{"compound": "Bi solute at the Σ9 (111)/(1̄1̄5)[11̄0] asymmetric tilt GB in fcc Cu", "system": "1 solute atom per 1.00 nm²", "method": "RPBE", "remark": "the same calculation in r2SCAN missed its lab check", "impurity segregation energy from substitutional solution in bulk copper, energetically most favourable site (negative if bound) [eV]": -0.87}